protolytic elimination of HF from RuOClF3 + HCl to form RuOCl2F2 in the gas phase
functional: CCSD(T)//ωB97X-D3(BJ)
remark: the same calculation in ωB97M-V missed its lab check on activation energies; its basis overbinds saddles with such heavy atoms, so the barrier is probably too low
ΔH‡ (298 K, singlet path, vs. separated reactants): 27.5 kJ/mol